compound	space group	system	method	result
Pt$_4$PdAu	P4/mmm, tetragonal	neutral Au vacancy, 24-atom cell, from the pure elements	BEEF-vdW	formation energy 0.93 eV
Ti$_5$Ta$_3$C$_4$	R3m, rhombohedral	Hf-on-Ti substitution (site 1 of 3), 1 in 20	r2SCAN+SOC	substitution energy 0.18 eV